First-principles data

| Compound | Case | Functional | Remark | Minority-channel Ta d-level centroid in the conduction band, E − E_VBM [eV] | Bottom of the minority-spin Ta d level in the conduction band above the valence band edge [eV] | Upper edge of the minority-spin tantalum d level in the conduction band above the valence-band maximum [eV] | Minority-spin Ta d-level occupancy in the CB [%] | Ta site projection of the spin-minority Ta d-derived conduction-band state [%] |
|---|---|---|---|---|---|---|---|---|
| Zn2SnO4 (P4122) with 6.25% Ta substitution for Zn (1.5×10²¹ cm⁻³) | neutral impurity under periodic boundary conditions, site surrounded by 6 O, site-symmetry group 1, cell held at the undoped r2SCAN lattice, without spin-orbit coupling | HSE06 on r2SCAN geometries | not checked against measurements | 6.53 | 6.09 | 7.10 | 0.0 | 41 |
| heavily tantalum-doped β-Ga2O3 (C2/m) with dopants occupying 4.17% of the gallium sites (1.6×10²¹ atoms/cm³) | neutral dopant in a periodic supercell, site coordinated by 6 O, undoped r2SCAN lattice parameters, C_s site symmetry, without SOC | LAK on r2SCAN geometries | not checked against measurements | 5.56 | 5.25 | 5.91 | 0.0 | 64 |